Computed values

hexagonal La₂O₃(0001) hydroxylated to 10.0 OH groups per nm², band of the O-H stretch of weakly hydrogen-bonded OH bonded to three La (the higher in wavenumber of 2 such; 2 modes per cell) at the reacting site before the step O-H* + MoO2Cl2 → O-MoO2Cl* + HCl, 1.2 nm² per periodic cell; r2SCAN+rVV10 (remark: such values missed their lab check in r2SCAN+rVV10; one of several forms of this termination; rough for a hydrogen-bonded group); anharmonic frequency (Morse estimate) 3591 cm^-1
amorphous Si3N4 with 4.3 F and 4.3 NH per nm², band of the N-H stretch of hydrogen-bonded NH bonded to two Si (2 modes per cell), 1.2 nm² cell; r2SCAN+rVV10 (remark: such values missed their lab check in r2SCAN+rVV10; one small patch, and a learned potential made the glass; rough for a hydrogen-bonded group); anharmonic frequency (Morse estimate) 3363 cm^-1
Q³ α-cristobalite SiO₂(101) surface (4.9 SiOH nm⁻²), band of the O-H stretch of weakly hydrogen-bonded OH bonded to Si (the higher in wavenumber of 2 such; one mode per cell) at the reacting site after the step O-H* + BCl3 → O-BCl2* + HCl, 1.6 nm² per periodic cell; r2SCAN+rVV10 (remark: such values missed their lab check in r2SCAN+rVV10; the product may have lower forms; rough for a hydrogen-bonded group); anharmonic frequency (Morse estimate) 3560 cm^-1